Simulation summary

Compound & Symmetry & Functional & Result \\
\hline
SrPF$_6$Cl & #160 & r²SCAN shifted to the HSE06 gap & n$_∞$ 1.47; optical permittivity ε$_{opt}$ 2.16; n at 589 nm 1.48; long-wavelength refractive-index anisotropy 0.032; birefringence Δn at 589 nm 0.035; Abbe's number 75 \\
SnIn$_2$Au$_2$ & #63 & r2SCAN meta-GGA & 400–700 nm absorption cross section per volume of a sphere in water in the small-particle limit 11 μm²/μm³; 700–1350 nm absorption cross section per volume of a sphere in water in the small-particle limit 3.6 μm²/μm³ \\